DFT results

According to r2SCAN+U, MoO₄Sr₂ [Immm] has an atomic volume of 14.3 Å³/atom.
At the vdW-DF-cx level, BC₂Li₃ [Cm] shows an atomic volume of 9.6 Å³/atom.
According to r²SCAN, Gd3Al5O12 [Ia-3d] has an atomic volume of 11.1 Å³/atom.
At the r²SCAN level, Nb₃O₆Zr [P6₃22] shows an atomic volume of 12.0 Å³/atom.
At the r2SCAN+rVV10 level, GaGeInLiSb [R3m] shows an atomic volume of 24.1 Å³/atom.
At the r²SCAN level, TmTa5B12 [R-3m] shows an atomic volume of 9.4 Å³/atom.
At the HSE level, Be₃S₂Se [Imm2] shows an atomic volume of 15.2 Å³/atom.
According to r²SCAN, ordered BeSnAs₀.₅P₁.₅ [C2] has an atomic volume of 20.5 Å³/atom.